Calculations on the TiAl (101)–baddeleyite-type ZrO2 (001) interface with r²SCAN+rVV10 yield a spacing of 1.36 Å.

Calculations on the Cu (111) (Fm-3m)/Co2MnSn (111) (Fm-3m) interface with r²SCAN+rVV10 yield a work of separation of 3.62 J/m², a shortest distance across of 2.24 Å and a contact potential of 0.96 eV.

With r²SCAN+rVV10, we obtain for the Ti3SiC2 (0001) (P63/mmc)/AlInP2 (112) (P-4m2) [zincblende (110)] interface (remark: this method failed a lab check: work of separation) a work of separation of 3.03 J/m².

Calculations on P-3m1 CaMg2Sb2(0001) on P-4m2 InGaAs2(100) [zincblende (110)] with r²SCAN+rVV10 with HSE06 band edges yield a valence offset (film less substrate) of 0.04 eV and a conduction offset (film less substrate) of 0.66 eV.

Calculations on the CuInSe2 (101) (I-42d)/ZnSnAs2 (101) (I-42d) interface, lattice match 2 with r²SCAN+rVV10 with HSE06 band edges (remark: this method missed its lab check) yield a valence offset (film less substrate) of -0.43 eV and a conduction offset (film less substrate) of -0.33 eV.

With r²SCAN with HSE06 band edges, we obtain for a crystalline Mo gate on a-HfSiO4, interfacial oxygen 2 nm⁻² (remark: a learned potential made the glass; doubtful) a hole barrier of 4.291 eV.

Calculations on Ru2Si on α-Ga2O3(11-20) with r²SCAN with HSE06 band edges (remark: this method failed its lab check) yield an electron barrier of 0.94 eV and a hole barrier of 3.68 eV.

Calculations on the Sb2Te (0001) (P-3m1)/NbO (110) (Pm-3m) interface with r²SCAN+rVV10 yield a work of separation of 1.90 J/m², a shortest distance across of 2.79 Å and a contact potential of 1.50 eV.

With a dielectric-dependent hybrid+SOC, we obtain for a Ba0.5Sr0.5HfO3/BaSn0.75Ge0.25O3 heterostructure, strained to Ba0.5Sr0.5HfO3 (001) (remark: this method failed a lab check: barrier for electrons) an electron barrier from the first layer into the second of -3.541 eV.

With r2SCAN, we obtain for the Si/a-Si0.8In0.2O1.9 interface (remark: a learned potential made the glass; this method failed its lab check) an insulator density of 2.867 g/cm³ and an insulator's optical permittivity of 2.352.

With r²SCAN+rVV10, we obtain for the Ta3N5 (001) (Cmcm)/Pr2O3 (0001) (P-3m1) interface a work of separation of 2.18 J/m², a shortest distance across of 1.90 Å and an interface dipole of -0.12 eV.

With r²SCAN with HSE06 band edges, we obtain for the ZrRu2/CdZnTe2 (001) metal-semiconductor junction (remark: this method failed its lab check) an electron barrier of 0.82 eV and a hole barrier of 0.66 eV.